| compound | method | remark | Si-F bond length in the transition state (breaking bond) [angstrom] | magnitude of the imaginary vibrational wavenumber at the saddle point, slab kept rigid [cm-1] | total net Bader charge of the adsorbed species in the TS geometry [e] | zero-point energy correction to the forward activation energy [eV] |
|---|---|---|---|---|---|---|
| *SiF<sub>3</sub>N(CH<sub>3</sub>)<sub>2</sub> → *SiF<sub>2</sub>N(CH<sub>3</sub>)<sub>2</sub> + *F on the Si/Ti-terminated Ti<sub>5</sub>Si<sub>3</sub>(0001) facet | rev-vdW-DF2 | the program warned about an electronic state; the barrier may be too low, as DFT didn't follow the whole path | 2.27 | 96 | -1.22 | -0.02 |